DFT results

tetragonal TlSr$_{4}$Al$_{2}$O$_{9}$ (space group I4/mmm, No. 139) by r²SCAN => CIE 1976 lightness 36, CIELAB a* (+ red, − green) 15, CIE 1976 b* coordinate -6, chroma C* 16
tetragonal La$_{2}$CoPdC (space group P4/mmm, No. 123) by r²SCAN => stiffness matrix element C$_{11}$ 171 GPa, stiffness matrix element C$_{12}$ 61.9 GPa, stiffness matrix element C$_{13}$ 30.5 GPa, stiffness matrix element C$_{33}$ 254 GPa, stiffness matrix element C$_{44}$ 15.8 GPa, stiffness matrix element C$_{66}$ 36.3 GPa
monoclinic Th$_{2}$NBr$_{3}$ (space group C2/m, No. 12) by r²SCAN+rVV10 => shortest Th–N distance 2.31 Å, shortest Th–Br distance 3.02 Å
YRuAl (space group Pnma), 99Ru Mössbauer spectrum by r²SCAN => ⟨δ⟩ relative to Ru metal 0.03 mm/s
NaNpCl6 (space group C2/m) by r²SCAN+rVV10 => absolute value of the spin moment μ$_{S}$ at the Np site (SOC included) 1.98 Bohr magnetons, total spin moment (SOC included) 1.89 μB per formula unit
orthorhombic K$_{3}$Au$_{2}$ (space group Immm, No. 71) by r²SCAN => average volume of potassium atoms by Bader partitioning 24.7 Å3, average volume of gold atoms by Bader partitioning 49.5 Å3
monoclinic K$_{2}$Na$_{2}$Sm$_{4}$Ta$_{2}$O$_{13}$ (space group C2/c, No. 15) by r²SCAN => mean Bader charge on potassium atoms 0.85 e, mean Bader charge on sodium atoms 0.87 e, mean Bader charge on samarium atoms 2.19 e, mean Bader charge on tantalum atoms 2.83 e, mean Bader charge on oxygen atoms -1.37 e
tetragonal ZnMnSi$_{4}$O$_{10}$ (space group P4/ncc, No. 130) by r²SCAN+U => effective hole mass parallel to the ab plane 7.1 m0
tetragonal Pd$_{7}$AsP$_{2}$ (space group I4/mmm, No. 139) by r²SCAN => mean Bader charge on palladium atoms -0.02 e, mean Bader charge on arsenic atoms 0.05 e, mean Bader charge on phosphorus atoms 0.05 e
orthorhombic Mg$_{3}$Au$_{2}$Zn$_{3}$ (space group Cmcm, No. 63) by r²SCAN => width of the photon-energy range with hyperbolic dispersion 0.00 eV, avg. Im ε$_{inter}$ for λ from 800 to 2500 nm 62
triclinic C$_{17}$H$_{12}$FNO (space group P-1, No. 2) by r²SCAN+rVV10 shifted to the HSE06 gap => lowest photon energy with direct absorption coefficient α$_{dir}$ ≥ 1 μm⁻¹ 3.52 eV, calculated absorption onset energy minus bandgap 0.01 eV, lowest photon energy with direct absorption coefficient α$_{dir}$ ≥ 10 μm⁻¹ 3.57 eV, α$_{direct}$ at λ = 589 nm 0.00 per μm, η$_{max}$ of an ideal 0.5 μm thick solar cell (direct transitions only) 1.2 %
Rb3Na2CuP2 (space group P63/mmc) by r²SCAN+rVV10 => shortest Cu–P distance 2.20 Å, shortest Rb–Cu distance 3.08 Å, shortest Na–P distance 3.10 Å, shortest Rb–P distance 3.47 Å
FeCu3 (space group R-3m) by r²SCAN => Fe 3d projected DOS at the Fermi level (states/eV per Fe atom) 0.80, Cu 3d projected DOS at the Fermi level (states/eV per Cu atom) 0.11
MgZr(PO4)2·4H2O (space group P-1) by r²SCAN => stiffness matrix element C$_{11}$ 78.9 GPa, stiffness matrix element C$_{12}$ 11.3 GPa, stiffness matrix element C$_{13}$ 25.3 GPa, stiffness matrix element C$_{22}$ 93.4 GPa, stiffness matrix element C$_{23}$ 26.5 GPa, stiffness matrix element C$_{33}$ 121 GPa
monoclinic Y$_{3}$Ga$_{4}$Si$_{2}$ (space group C2/m, No. 12) by r²SCAN => average volume of yttrium atoms by Bader partitioning 16.5 Å3, average volume of gallium atoms by Bader partitioning 21.0 Å3, average volume of silicon atoms by Bader partitioning 23.1 Å3
WCoSr2O6 (space group P-1) by r²SCAN+U => VB1–VB2 splitting in the spin channel of the VBM 0.01 eV
orthorhombic MgCu$_{3}$Si$_{2}$ (space group Immm, No. 71) by r²SCAN => CIE 1976 lightness 69, CIELAB a* (+ red, − green) 10, CIE 1976 b* coordinate -13, chroma C* 16
monoclinic Li$_{5}$TaO$_{5}$ (space group C2/c, No. 15) by r²SCAN => stiffness matrix element C$_{44}$ 63.5 GPa, stiffness matrix element C$_{55}$ 42.7 GPa, stiffness matrix element C$_{66}$ 52.5 GPa, stiffness matrix element C$_{15}$ 7.4 GPa, stiffness matrix element C$_{25}$ 0.9 GPa, stiffness matrix element C$_{35}$ -2.0 GPa
tetragonal RhPd$_{4}$Pt$_{4}$ (space group I4/mmm, No. 139) by r²SCAN => closest Pt–Pt contact distance 2.75 Å, shortest Rh–Pd distance 2.76 Å
hexagonal Tb$_{5}$Tl$_{3}$ (space group P6$_{3}$/mcm, No. 193) by r²SCAN => plasma frequency ω$_{p}$ 1.77 eV, √⟨v_F²⟩ 1.74 ×10⁵ m/s, resistivity–mean free path product (ρλ) 31.2 ×10⁻¹⁶ Ω m², smallest principal plasma frequency 1.57 eV, maximum plasma energy ħω_p 2.10 eV, ρλ along the most favorable axis 21.0 ×10⁻¹⁶ Ω m²
Ca2O(OH)2 (space group P-3m1) by r²SCAN+rVV10 shifted to the HSE06 gap => n(E ⊥ c) at 589 nm 1.68, n (E ∥ c, λ = 589 nm) 1.67
orthorhombic BaPt$_{2}$Sn (space group Pnma, No. 62) by r²SCAN => reflectance at a wavelength of 450 nm 49 %, reflectance at a wavelength of 550 nm 51 %, reflectance at a wavelength of 633 nm 55 %, reflectance at a wavelength of 650 nm 55 %
tetragonal BaAu$_{8}$Zn$_{4}$ (space group I4/mmm, No. 139) by r²SCAN => Ba 5d projected DOS at the Fermi level (states/eV per Ba atom) 0.44, Au 5d projected DOS at the Fermi level (states/eV per Au atom) 0.066, Zn 3d projected DOS at the Fermi level (states/eV per Zn atom) 0.007
LiCa3SbO6 (space group R-3c) by r²SCAN => E(VB) − E(VB−1) 0.00 eV
Am6ZrO12 (space group R-3) by r²SCAN => m(Am) 5.12 Bohr magnetons
rhombohedral Y$_{8}$SbAs$_{3}$Te$_{4}$ (space group R-3m, No. 166) by r²SCAN+rVV10 => Y 4d projected DOS at the Fermi level (states/eV per Y atom) 0.64, Sb 5s projected DOS at the Fermi level (states/eV per Sb atom) 0.003, Sb 5p projected DOS at the Fermi level (states/eV per Sb atom) 0.086, As 4s projected DOS at the Fermi level (states/eV per As atom) 0.005, As 4p projected DOS at the Fermi level (states/eV per As atom) 0.061, Te 5s projected DOS at the Fermi level (states/eV per Te atom) 0.004
Zr2ZnSb (space group P21/m) by r²SCAN => Sb 5p orbital occupancy per atom 3.8, Sb 5p-band center vs. E$_{F}$ (occupied states) -3.77 eV
tetragonal HfCo$_{2}$Cu (space group P4/mmm, No. 123) by r²SCAN => ΔE$_{f}$ -0.09 eV/atom
monoclinic Pd$_{8}$BAs$_{2}$ (space group C2/m, No. 12) by r²SCAN => plasma frequency ω$_{p}$ 4.30 eV, √⟨v_F²⟩ 5.37 ×10⁵ m/s, resistivity–mean free path product (ρλ) 15.1 ×10⁻¹⁶ Ω m², smallest principal plasma frequency 3.47 eV, maximum plasma energy ħω_p 5.16 eV, ρλ along the most favorable axis 11.0 ×10⁻¹⁶ Ω m²
rhombohedral YAuAl$_{4}$Si$_{2}$ (space group R-3m, No. 166) by r²SCAN => mean Bader charge on yttrium atoms 1.66 e, mean Bader charge on gold atoms -4.01 e, mean Bader charge on aluminum atoms 1.88 e, mean Bader charge on silicon atoms -2.59 e
rhombohedral SrNiF$_{6}$ (space group R-3m, No. 166) by r²SCAN+U => electron effective mass for density of states calculations 16 m0, effective DOS N$_{c}$ (T = 300 K) 1.6e+21 per cm³, energy distance from the lowest conduction band to the next 0.00 eV, hole effective mass 3.3 m0, hole density-of-states effective mass 3.8 m0, N$_{V}$ (300 K) 1.8e+20 per cm³
trigonal ScCu$_{2}$P$_{2}$ (space group P-3m1, No. 164) by r²SCAN => bare conduction-electron plasma energy E$_{p}$ 5.00 eV, smallest principal value of unscreened ħω_p 4.87 eV, first (lowest) plasmon energy 18.34 eV, percentage of solar radiation absorbed by an opaque slab 52 %, visible light transmission (VLT) through a 10 nm film 44 %, width of the photon-energy range with hyperbolic dispersion 0.00 eV